Q: What does transition-state theory on HSE06-D3(BJ)//r2SCAN+rVV10 give for the reaction O-H* + SiH2(NEt2)2 → O-SiH2(NEt2)* + HNEt2 (SiH2(NEt2)2 = bis(diethylamino)silane) at a full inhibitor layer of (dimethylamino)trimethylsilane (bound by SiMe3(NMe2) + H* → SiC3H9* + C2H7N; 0.7 per nm²) on SiOCH, modeled as methylated amorphous SiO2 with 2.8 Si-CH3 and 1.4 OH per nm² (surface cell area 1.45 nm², p = 10 Pa) (remark: not checked against measurements; a higher saddle may lie on the way; an unconfirmed saddle; one patch of a glass that a learned potential made; the by-product is still bonded; the slab may have a lower form; with estimated vibrations)?
A: The log10 of the site-normalised net rate (s⁻¹) at 150 °C, parallel reactions not considered is -7.6, the log10 of the site-normalised net rate (s⁻¹) at 250 °C, parallel reactions not considered is -6.8 and the log10 of the site-normalised net rate (s⁻¹) at 350 °C, parallel reactions not considered is -6.3.

Task: estimate the harmonic transition-state theory on rev-vdW-DF2 result for Al–Cl bond scission on Al-terminated θ-CuAl2(001) (Al(N(CH3)2)2Cl* → Al(N(CH3)2)2* + Cl*) (remark: this method missed its lab check on barriers).
Answer: lg(k_fwd/s⁻¹) at 200 °C 5.2, lg(k_fwd/s⁻¹) at 300 °C 6.8, lg(k_fwd/s⁻¹) at 400 °C 7.9, log10 of the reverse rate constant in s⁻¹ at 300 °C, per site at unit coverages 9.9 and log₁₀ of the surface reaction probability per collision from the gas phase at 300 °C 0.0